Simulation summary

According to DFT (LDA), In$_{2}$SbBi [P4mm] has a compression modulus of 42 GPa.
According to DFT (LDA), a free-standing 2D crystal of CuO has a D(E) averaged from about 0.2 eV below to about 0.2 eV above E$_{F}$ of 0.664 states/eV per atom.
At the DFT (PBEsol) level, 2H-AlP (at 1 GPa) shows an ε$_{s}$ of 10.6. In the lab, AlP (zincblende, F-43m) at ambient pressure shows a static permittivity of 9.8 (298 K).
According to DFT (PBE), Ga$_{2}$In$_{2}$NAs$_{3}$ [Pm] has an atomic volume of 22.8 A^3/atom.
According to DFT (r2SCAN), Ti$_{2}$GeSi$_{3}$ [C222] (+5.4% shear strain between [010] and [001]) has a D(E) averaged from about 0.4 eV below to about 0.4 eV above E$_{F}$ of 0.340 states/eV per atom, a strain energy per atom of 11.11 meV per atom and a shearing stress of 4.484 GPa.
At the DFT (PBEsol) level, BaH$_{2}$ [Fm$\bar{3}$m] shows a theoretical density of 3.812 g/cc, an average nearest-neighbour interatomic distance of 2.701 angstrom, a lattice parameter a of 6.239 angstrom and a mean bond length between the Ba site and its 8 nearest neighbours of 2.701 angstrom. Measurements on BaH2 (distorted PbCl2 type, Pnma) find a density of 4.15 g/cm³.
According to optB88-vdW, InAuCs$_{2}$Br$_{6}$ [I4/mmm] has an atomic volume of 35.2 A^3/atom.
According to DFT (PBE), Ni$_{3}$PdGeSi$_{3}$ [Pm] (-1% uniaxial strain along [010]) has an atomic volume of 13.3 A^3/atom.
According to DFT (LDA), TiZrBa$_{2}$O$_{6}$ [P4mm] has a lowest zone-centre optic mode frequency (negative when imaginary) of 91.11 cm-1.
According to SevenNet-l3i5 (machine-learned potential), InPtRuSb [Cm] (+2.4% biaxial strain in the (001) plane) has an atomic volume of 20.1 A^3/atom.
According to DFT (PBEsol), RuLiP [P$\bar{6}$2m] has a compression modulus of 156 GPa.
According to HSE06@PBE, GeSi$_{3}$ [C2/m] (+0.75% uniaxial strain along [100]) has a calculated minimum direct band gap of 1.408 eV.